Calculated properties

- BHf2Ir3Li3 (R3m, #160): DFT (LDA) N(E) within ~0.2 eV of EF 0.627 states/eV per atom
- CuSi3 (P-6m2, #187): DFT (LDA) (remark: doubtful) N(E) within ~0.2 eV of EF 0.356 states/eV per atom, mean carrier speed at the Fermi energy 10.30 10⁵ m/s
- CuMg (Pm-3m, #221), [001], [110] shear strain component = +1.5%: DFT (r2SCAN) N(E) within ~0.2 eV of EF 0.276 states/eV per atom, mean carrier speed at the Fermi energy 12.06 10⁵ m/s, strain-induced change in total energy 0.589 meV per atom, shearing stress (τ) 0.924 GPa
- CoNiCu (P3m1): DFT (PBE) N(E) within ~0.2 eV of EF 1.121 states/eV per atom, mean carrier speed at the Fermi energy 2.909 10⁵ m/s, spin polarization near EF -69.03 %, maximum local spin moment 1.651 Bohr magnetons
- GeNi2Pt2Si3 (Pm, #6), ε_[001] = +3.6%, uniaxial: DFT (PBE) N(E) within ~0.2 eV of EF 0.304 states/eV per atom, strain-induced change in total energy 9.046 meV per atom, uniaxial stress (tension positive) 5.557 GPa
- Ir3SeTe5 (Cm, #8): DFT (PBE) N(E) within ~0.2 eV of EF 0.199 states/eV per atom
- CN3Nb3Ta (R3m, #160): DFT (LDA) N(E) within ~0.2 eV of EF 0.419 states/eV per atom
- GaTi3 (P4/mmm, #123): DFT (PBEsol) (remark: doubtful: it relaxed to a cell whose proportions differ from the given one's by over 8%) N(E) within ~0.2 eV of EF 1.519 states/eV per atom, mean carrier speed at the Fermi energy 2.222 10⁵ m/s